compound; symmetry; case; theory; remark; result
ruthenium(IV) oxide (RuO2); Pa-3; substitutional Se impurity at the Ru site, Se doping level: 12.5%; r2SCAN; -; "lattice parameter a 4.883 Å; avg. dopant–NN distance (6 neighbors) 2.081 Å; atomic volume change ΔΩ/Ω0 2.808 %"
Cu7 Sn1; Fm-3m; neutral Cu antisite on the Sn site, 32-atom host supercell, Sn-rich regime; PET-MAD-S 1.6 (machine-learned potential); -; formation energy E_f -0.66 eV
Ag1 La1 O1 Se1; P4/nmm; neutral vacancy on the Se sublattice, 32 atoms per supercell; DD-r2SCANH; -; "computed widest DOS gap near the Fermi level EF 2.128 eV; computed electronic gap between occupied and empty levels 2.128 eV"
Ir1 La6 Te2; P31m; neutral vacancy on the Te sublattice, supercell size: 27 atoms, reference: pure elements; r2SCAN; -; formation energy E_f 4.61 eV
Mg3 Pb4 S7; R-3m; -; r2SCAN; -; "computed widest DOS gap near the Fermi level EF 0.275 eV; computed electronic gap between occupied and empty levels 0.275 eV"
HgIn4As4Se; R3m; (11-20) surface, 8.6 Å film; r2SCAN; -; "mean NN distance 2.601 Å; extent of the slab's atomic coordinates along the surface normal 7.118 Å; shortest interatomic distance 2.532 Å"
ordered Hf0.5Ti1.5Ru; Amm2; -; MACE-MPA-0 (machine-learned potential); -; "isotropic shear modulus μ (Hill approximation) 65.85 GPa; VRH Young's modulus 174.8 GPa; highest zone-center phonon frequency of the computed cell 292.0 cm⁻¹; energy of mixing ΔE_mix (reference states: Hf2Ru and Ti2Ru, both in space group I4/mmm) 28.18 meV/atom; Voigt-Reuss-Hill Poisson ratio ν_VRH 0.327; longitudinal wave velocity of the polycrystalline aggregate 5.325 km/s"
ZnReF6; R-3; O substituting for F, 16.7% O; WC; -; "computed widest DOS gap near the Fermi level EF 2.347 eV; computed electronic gap between occupied and empty levels 0.000 eV"
Ba2 Cu1 O8 P2; C2/m; -; r2SCAN; not the ground state; volume per atom 16.0 Å^3/atom
Al8 Mn4 Y1; I4/mmm; substitutional Fe impurity at the Mn site, Fe doping level: 25%; LDA; -; "D(E) averaged from about 0.4 eV below to about 0.4 eV above EF 0.720 states/eV per atom; spin polarization ratio near the Fermi energy -12.87 %; net magnetic moment of the simulation cell (spin only) 7.341 μB; max. atomic spin moment ms 2.053 μB"
Al4 Ga1 Rh1 Sc1; P4/mmm; substitutional Zn impurity at the Al site, 1 out of 16; PBEsol; -; substitution energy 0.30 eV
ScGaAl2N4; Cmmm; Ge substituting for Ga, 1 in 4; PBEsol; -; substitution energy 1.93 eV
Mg1 O6 Ti2 Zn1; R3; -; PBEsol; -; "mass density 4.570 g/cm³; mean NN distance 1.900 Å; lattice parameter a 5.054 Å; lattice parameter c 13.87 Å; average distance from Zn to its 6 nearest neighbors 2.125 Å; average distance from Mg to its 6 nearest neighbors 2.098 Å"
Hg1 Mg1 P4 Si2; I-4; -; HSE06; doubtful; direction-averaged hole mass mh (harmonic mean) 0.380 mₑ
In2Ga6N7Sb; Pm; -; HSE06; -; D(E) averaged from about 0.4 eV below to about 0.4 eV above EF 0.080 states/eV per atom
Al4 Cu4 Ta3 W1; Cm; substitutional Nb impurity at the Ta site (next to 7 Al, 5 Cu, 1 Ta and 3 W), 1 out of 9; r2SCAN; -; D(E) averaged from about 0.4 eV below to about 0.4 eV above EF 0.384 states/eV per atom